Computed values

* Sb2SeTe2, sheet: MS2 (remark: doubtful) electron affinity (EA) 4.11 eV
* Bi₂SbAsSe₃Te₃, two-dimensional crystal, +2% biaxial strain in its plane: GGA-PBE (remark: doubtful) electron affinity (EA) 4.96 eV
* Sb₂Se₃, two-dimensional crystal: PW91 electron affinity (EA) 4.51 eV
* Ga₆Te₃Se₂S, two-dimensional crystal, +3% uniaxial strain along a shortest lattice vector: GGA-PBE (remark: doubtful) electron affinity (EA) 4.58 eV
* Hf3S4Se2, sheet, -0.75% biaxial strain in its plane: r²SCAN electron affinity (EA) 4.97 eV
* WMoS₄, two-dimensional crystal, +0.5% biaxial strain in its plane: GGA-PBE electron affinity (EA) 4.18 eV
* WSSe, sheet: r²SCAN electron affinity (EA) 3.84 eV
* CdI₂, two-dimensional crystal, +1.5% biaxial strain in its plane: HSE06@PBE electron affinity (EA) 3.50 eV
* InS, sheet, on the lattice of InSe: PBE0@PBE electron affinity (EA) 3.12 eV
* Mo₂SeS₃, two-dimensional crystal: PW91 electron affinity (EA) 4.03 eV
* Bi3SbSe6, sheet: PBE0@PBE electron affinity (EA) 4.56 eV
* Mo₂SeTe₃, two-dimensional crystal, +1% uniaxial strain in its plane, at right angles to a shortest lattice vector, other dimensions held: HSE (remark: doubtful) electron affinity (EA) 3.46 eV
* HfSe₃, two-dimensional crystal: HSE electron affinity (EA) 4.65 eV
* InCl, two-dimensional crystal: GGA-PBE electron affinity (EA) 2.46 eV
* ScSbSe₃, two-dimensional crystal: GGA-PBEsol electron affinity (EA) 4.99 eV
* SnO, two-dimensional crystal: HSE electron affinity (EA) 2.46 eV
* Sn₃S₂Se₄, two-dimensional crystal: GGA-PBEsol (remark: doubtful) electron affinity (EA) 5.14 eV
* GeSe, sheet: HSE electron affinity (EA) 3.25 eV
* AlBN₂, two-dimensional crystal: HSE06@PBE electron affinity (EA) 1.68 eV
* W₂SeTe₃, two-dimensional crystal: GGA-PBEsol (remark: doubtful) electron affinity (EA) 4.46 eV
* SnBiSbS4, sheet: GGA-PBE (remark: doubtful) electron affinity (EA) 5.27 eV
* SnSe2, sheet: r²SCAN electron affinity (EA) 5.19 eV
* SnSSe, sheet: GGA-PBE (remark: doubtful) electron affinity (EA) 5.67 eV
* GeSb₂Se₂Te₂, two-dimensional crystal, +2% uniaxial strain in its plane, at right angles to a shortest lattice vector: rVV10 (remark: doubtful) electron affinity (EA) 4.31 eV
* GaS, two-dimensional crystal: HSE electron affinity (EA) 3.52 eV
* Al₂SeS, two-dimensional crystal, +1% biaxial strain in its plane: HSE06@PBE (remark: doubtful) electron affinity (EA) 3.74 eV
* BiSbI₆, two-dimensional crystal: GGA-PBEsol electron affinity (EA) 3.93 eV
* Sb₂S₃, two-dimensional crystal, +1.6% biaxial strain in its plane: revPBE+D3(BJ) electron affinity (EA) 4.52 eV
* Hf₄Se₃S₅, two-dimensional crystal, -2.4% biaxial strain in its plane: RPBE electron affinity (EA) 5.11 eV
* GeSb₂S₄, two-dimensional crystal: r²SCAN (remark: doubtful) electron affinity (EA) 4.81 eV
* Ge4NH4Br, sheet: revPBE (remark: doubtful) electron affinity (EA) 3.08 eV
* Hf₃Se₅Te, two-dimensional crystal, -0.8% uniaxial strain along a shortest lattice vector: GGA-PBE electron affinity (EA) 4.88 eV